ordered Sc$_{0.5}$Al$_{0.5}$N (R$\bar{3}$m, No. 166) | optB88-vdW | calculated E$_{gap}$: 0.84 eV
BaPtTe (P-6m2) | RPA@r²SCAN | enthalpy of formation: -1.26 eV per atom
SrCO$_3$ (R3m, No. 160) | hybrid DFT (HSE06) | enthalpy of formation: -2.34 eV per atom [observed: SrCO3 (Pnma): formation enthalpy = -1220.1 kJ/mol (298 K)]
rocksalt TiC (Fm$\bar{3}$m, No. 225), +1.5% uniaxial strain along [001] | DFT (PBEsol) | electrical resistivity at 300 K: 12.9 μΩ·cm [observed: unstrained TiC (NaCl type, Fm-3m): resistivity = 50 μΩ cm]
titanium tin oxide TiSnO$_4$ (I$\bar{4}$m2, No. 119), +1.5% biaxial strain in the (001) plane | DFT (PBEsol) | calculated E$_{gap}$: 2.27 eV
V$_2$Co$_3$Ni intermetallic (Cmmm, No. 65), at 10 GPa | r²SCAN+rVV10 | DOS near E$_F$ (about ±0.2 eV): 1.066 states/eV per atom
tungsten titanium nitride WTiN (C2/m, No. 12) | SevenNet-0 (machine-learned potential) (remark: doubtful: the cell is unstable against strain in DFT) | incompressibility: 285 GPa
ordered PdGe$_{0.4}$Si$_{0.6}$ (P4/mmm, No. 123) | DFT (LDA) (remark: doubtful: it includes the strain energy of another functional's geometry) | enthalpy of formation: -0.33 eV per atom
2H-Ag, +1.5% shear strain between [11-20] and [0001] | PET-OMAD-S (machine-learned potential) (remark: without LO-TO splitting) | maximum zone-center phonon frequency (no LO-TO splitting): 171 cm^-1
NbNiSn intermetallic (F$\bar{4}$3m, No. 216) | DFT (PBEsol) | incompressibility: 159 GPa
BiSbOS$_2$ (Ima2, No. 46) | hybrid DFT (HSE06) | electron effective mass m*: 0.33 m_0
gadolinium gallium oxide Gd$_3$GaO (P$\bar{4}$m2, No. 115) | DFT (r2SCAN) | incompressibility: 85 GPa